Calculated properties

(1 1 0) LaOH surface in F-43m, 7.9 Å thin film by HSE12s => valence band maximum below the vacuum level 5.14 eV
thortveitite-type In2Ge2O7 in C2/m, Bi replacing Ge (BiGe), on 1 of 6 sublattice sites by hybrid DFT (HSE06) => substitution energy E_sub 4.47 eV
(1 0 0) SrCo2Ga2 surface in I4/mmm, 4.1 Å thin film by DFT (LDA) => net magnetization 0.38 μB/atom
rock-salt InN in Fm-3m, Co substituting for In, 1 in 16 by hybrid DFT (HSE06) => computed largest eigenvalue gap in the neighborhood of the Fermi level 1.163 eV, computed E_gap (HOMO-LUMO) 1.163 eV [experimental value: undoped InN (wurtzite, P63mc): band gap 0.69 eV (298 K)]